DFT results

Within rev-vdW-DF2 on r²SCAN+rVV10 geometries, one Re atom on free-standing monolayer h-BN with a four-atom hole (one N and its three neighbours) (remark: the same calculation in r2SCAN+rVV10 missed its lab check) is found to have an energy of the lowest-energy site referenced to the adatom on the pristine sheet of -9.20 eV.
Within HSE06+rVV10 on r²SCAN+rVV10 geometries, Re adatom on free-standing graphene with a hexavacancy (one six-membered ring missing) whose 6 rim atoms are replaced by N (remark: the same calculation in r2SCAN+rVV10 missed its lab check) is found to have an energy of the lowest-energy site referenced to the adatom on the pristine sheet of -3.91 eV.